{"formula": "Sr2FeTaO6", "sg": "P4/mmm, No. 123", "case": "+1.5% strain along the [100] axis, no transverse cell relaxation", "xc": "GGA-PBEsol", "density of states within about 0.2 eV of the Fermi energy [states/eV per atom]": 0.277, "electron spin polarization in an energy window around EF [%]": -43.70, "largest on-site spin moment [μ_B]": 3.142, "E_strain [meV atom⁻¹]": 2.838, "σ_uniaxial (tensile > 0) [GPa]": 5.051}
{"formula": "SnSiGe2", "sg": "P3m1", "case": "-1.5% uniaxial strain along [11-20]", "xc": "GGA-PBE", "density of states within about 0.2 eV of the Fermi energy [states/eV per atom]": 0.050}
{"formula": "Si2GeSn", "sg": "Pmma, No. 51", "case": "under uniaxial strain of +1.6% in the [100] direction", "xc": "SevenNet-0 (machine-learned potential)", "volume per atom [A^3/atom]": 24.5}
{"formula": "BeAu2", "sg": "I4/mmm, No. 139", "xc": "r²SCAN", "density of states within about 0.2 eV of the Fermi energy [states/eV per atom]": 0.232, "average Fermi velocity [10⁵ m/s]": 11.80}
{"formula": "ScGaAl2N4", "sg": "Pm, No. 6", "xc": "HSE", "theoretical band-gap energy [eV]": 4.36}
{"formula": "InGaPAs", "sg": "P3m1, No. 156", "case": "under 1 GPa pressure", "xc": "GGA-PBEsol", "remark": "without LO-TO splitting", "ω_max(Γ) [1/cm]": 322}
{"formula": "AuGaCl4", "sg": "Cmmm, No. 65", "xc": "LDA", "remark": "without LO-TO splitting", "ω_max(Γ) [1/cm]": 294}
{"formula": "Co2NiSi6", "sg": "I4/mmm, No. 139", "case": "(100) plane strained biaxially by +2%, remaining dimensions unchanged", "xc": "GGA-PBE", "average distance from each atom to its closest neighbor [angstrom]": 2.339, "distance from nickel to the closest atom in its first coordination shell [angstrom]": 2.373, "d_max from Ni to its first coordination shell [angstrom]": 2.386}
{"formula": "MgSnS2", "sg": "P4/mmm", "xc": "GGA-PBEsol", "bulk elastic modulus [GPa]": 64}
{"formula": "In2Al2PBi3", "sg": "Pmm2, No. 25", "xc": "PET-MAD-S 1.6 (machine-learned potential)", "bulk elastic modulus [GPa]": 45}
{"formula": "Ni2TaSi", "sg": "P4mm", "xc": "PET-OMat-S (machine-learned potential)", "volume per atom [A^3/atom]": 12.8}
{"formula": "calcite-type chromium(III) borate", "case": "non-spin-polarized", "xc": "PBE+U", "remark": "doubtful: it includes the strain energy of another functional's geometry", "total energy with respect to the ferromagnetically initialized calculation [meV per Cr atom]": 3326}